First-principles data

With rev-vdW-DF2//r2SCAN+rVV10, we obtain for the reaction [C5H13O2Si]* + Mo(CO)6 → [C5H13O2Si]Mo(CO)5* + CO at a full inhibitor layer of trimethoxy(propyl)silane (bound by Si(nPr)(OMe)3 + H* → SiC5H13O2* + CH4O; 2.8 per nm²), less one molecule per cell, on amorphous SiO2 with 4.1 OH per nm² (1.45 nm² cell) (remark: not checked against measurements; one patch of a glass that a learned potential made; the slab has a lower form) an ETS relative to the separated reactants of 0.99 eV, a surface reaction barrier starting from the adsorbed state of 1.55 eV, an adsorbed-product state energy with respect to the isolated reactants of 0.55 eV and a net reaction energy with reactants and products at infinite separation of 0.70 eV.